Simulation summary

Task: estimate the DFT (PBE) result for trigonal Ti5Mn2Os21 (P-3m1).
Answer: a-axis length 5.457 Å and unit-cell parameter c 15.54 Å

Task: estimate the DFT (PBEsol) result for rhombohedral In3ScO6 (R3) ((0001) in-plane biaxial strain of -0.75%).
Answer: a-axis length 5.423 Å, unit-cell parameter c 14.62 Å, D_calc 6.494 g/cm^3, mean distance to the closest neighbouring atom 2.097 Å, distance from oxygen to the closest atom in its first coordination shell 2.061 Å and distance from O to its farthest first-shell neighbor 2.268 Å